Calculated properties

We ran PET-OMat-S (machine-learned potential) on PbGeC2 (P-4m2) (-2% uniaxial deformation along [110]) and found that its softest optical mode frequency at q = 0 (negative if unstable) is 129.8 cm⁻¹.

We ran MACE-MPA-0 (machine-learned potential) on LaP3O8 (Cm) and found that its softest optical mode frequency at q = 0 (negative if unstable) is -523.7 cm⁻¹.

When Ba2ScTaO6 (P4/mmm) is calculated with PBEsol, the softest optical mode frequency at q = 0 (negative if unstable) is -48.75 cm⁻¹.

When NaSbF4 (R-3m) is calculated with LDA, the softest optical mode frequency at q = 0 (negative if unstable) is -85.69 cm⁻¹.

When Ti6IrAg (Pm-3) is calculated with MACE-MPA-0 (machine-learned potential), the softest optical mode frequency at q = 0 (negative if unstable) is 64.80 cm⁻¹.

When ordered InP0.75As0.25 (R-3m) is calculated with MACE-MPA-0 (machine-learned potential), the softest optical mode frequency at q = 0 (negative if unstable) is 54.20 cm⁻¹.

When MgZn2O3 (Imm2) (-2.4% uniaxial strain along [001]) is calculated with PBEsol, the softest optical mode frequency at q = 0 (negative if unstable) is 120.8 cm⁻¹, the average ε_∞ is 4.159 and the directionally averaged long-wavelength refractive index is 2.039.

We ran PBEsol on MoNi (P4/mmm) (+0.8% biaxial strain in the (001) plane) and found that its softest optical mode frequency at q = 0 (negative if unstable) is 183.3 cm⁻¹.

When wurtzite ZnTe (+1% biaxial strain parallel to (0001), zero out-of-plane strain) is calculated with PBE, the softest optical mode frequency at q = 0 (negative if unstable) is 39.38 cm⁻¹.

When h-BN (P63/mmc) (+2.25% [11-20]/[1-100] shear strain) is calculated with rev-vdW-DF2, the softest optical mode frequency at q = 0 (negative if unstable) is 34.57 cm⁻¹.

When NbMo7N8 (P3m1) is calculated with PET-OMat-S (machine-learned potential), the softest optical mode frequency at q = 0 (negative if unstable) is -68.97 cm⁻¹.

We ran CHGNet 0.3.0 (machine-learned potential) on ScGaAl2O6 (R3) ((0001) biaxial strain, ε = +1.5%) and found that its softest optical mode frequency at q = 0 (negative if unstable) is 156.2 cm⁻¹.

When an isolated sheet of SnSe is calculated with MACE-MPA-0 (machine-learned potential), the softest optical mode frequency at q = 0 (negative if unstable) is 42.80 cm⁻¹.

We ran MACE-MPA-0 (machine-learned potential) on ZrTa2Ge3 (P-3m1) and found that its softest optical mode frequency at q = 0 (negative if unstable) is 84.52 cm⁻¹.

When Fe5Pt3Ni2 (P4/mmm) is calculated with SevenNet-0 (machine-learned potential), the softest optical mode frequency at q = 0 (negative if unstable) is 39.56 cm⁻¹.

We ran PET-OMat-S (machine-learned potential) on In2NAs (R3m) ((0001) biaxial strain, ε = -2%) and found that its softest optical mode frequency at q = 0 (negative if unstable) is 53.05 cm⁻¹.

We ran MACE-MPA-0 (machine-learned potential) on Li8Se3O (Pm-3m) and found that its softest optical mode frequency at q = 0 (negative if unstable) is -176.2 cm⁻¹.

When ordered Zr0.5Hf0.5O2 (P-4m2) ((001) biaxial strain, ε = +2%) is calculated with optB88-vdW, the softest optical mode frequency at q = 0 (negative if unstable) is -119.5 cm⁻¹.

When MgGeO2 (P4/nmm) is calculated with rVV10, the softest optical mode frequency at q = 0 (negative if unstable) is -133.7 cm⁻¹.

We ran PET-OMAD-S (machine-learned potential) on SnCd3Se2Te2 (C2/m) and found that its softest optical mode frequency at q = 0 (negative if unstable) is 38.21 cm⁻¹.

When AlPO4 (I-4) ((001) biaxial strain, ε = -2.25%) is calculated with LDA, the softest optical mode frequency at q = 0 (negative if unstable) is 148.7 cm⁻¹.

When an isolated sheet of MoSe2 (-3% in-plane biaxial strain) is calculated with PBE, the softest optical mode frequency at q = 0 (negative if unstable) is 164.8 cm⁻¹.

When InSb (P63mc) (at the lattice parameters of GaSb) is calculated with WC, the softest optical mode frequency at q = 0 (negative if unstable) is -26.40 cm⁻¹.

We ran LDA on Ge4SSe2Te (Pm) and found that its softest optical mode frequency at q = 0 (negative if unstable) is 32.99 cm⁻¹.